Simulation summary

## Sr3Ti2HfO9 (P-3m1)
HSE06+BSE results
binding energy E_bind of the lowest momentum-direct exciton: 0.623 eV
excitation energy of the lowest-lying bright excitonic state: 3.509 eV
RI at 589 nm (incl. excitons): 2.283

## BeO2 (Pa-3), -1% biaxial strain in the (001) plane
HSE06+BSE results
binding energy E_bind of the lowest momentum-direct exciton: 1.875 eV
RI at 589 nm (incl. excitons): 1.908

## double perovskite Sr2AlTaO6 (Fm-3m)
HSE06+BSE results
binding energy E_bind of the lowest momentum-direct exciton: 0.748 eV
RI at 589 nm (incl. excitons): 2.145

## Li2MgH4 (I4/mmm)
G0W0+BSE results
binding energy E_bind of the lowest momentum-direct exciton: 0.714 eV
excitation energy of the lowest-lying bright excitonic state: 5.738 eV
RI at 589 nm (incl. excitons): 1.924

## NaLa2TaS2O4 (P1)
HSE06+BSE results
remark: doubtful
binding energy E_bind of the lowest momentum-direct exciton: 0.407 eV
excitation energy of the lowest-lying bright excitonic state: 3.435 eV
RI at 589 nm (incl. excitons): 2.434

## CaB2GeO6 (R-3)
HSE06+BSE results
binding energy E_bind of the lowest momentum-direct exciton: 0.949 eV
excitation energy of the lowest-lying bright excitonic state: 6.083 eV
RI at 589 nm (incl. excitons): 1.829

## Ba2CN2BrI (Cm)
HSE06+BSE results
binding energy E_bind of the lowest momentum-direct exciton: 1.177 eV
excitation energy of the lowest-lying bright excitonic state: 4.420 eV
RI at 589 nm (incl. excitons): 2.033

## AlTaO4 (F-43m)
G0W0+BSE results
binding energy E_bind of the lowest momentum-direct exciton: 2.163 eV
excitation energy of the lowest-lying bright excitonic state: 5.983 eV
RI at 589 nm (incl. excitons): 1.549

## GeInF5 (C2/c)
HSE06+BSE results
binding energy E_bind of the lowest momentum-direct exciton: 1.146 eV
RI at 589 nm (incl. excitons): 1.785

## Cs2HfCl4Br2 (C2/m)
HSE06+BSE results
binding energy E_bind of the lowest momentum-direct exciton: 1.688 eV
excitation energy of the lowest-lying bright excitonic state: 3.688 eV
RI at 589 nm (incl. excitons): 1.945

## SiO2 (I41/amd), on the lattice of GeO2
HSE06+BSE results
binding energy E_bind of the lowest momentum-direct exciton: 0.520 eV
RI at 589 nm (incl. excitons): 1.844
lab value: unstrained SiO2 (quartz, P3121): refractive index = 1.553 (at 589.3 nm, 293 K); unstrained SiO2 (α-quartz, P3121): exciton binding energy = 0.6 eV (single crystal, approximate, absorption edge minus first exciton peak)

## Li2TaNbO6 (Amm2), -0.5% biaxial strain in the (001) plane
HSE06+BSE results
binding energy E_bind of the lowest momentum-direct exciton: 1.604 eV
excitation energy of the lowest-lying bright excitonic state: 3.808 eV
RI at 589 nm (incl. excitons): 1.955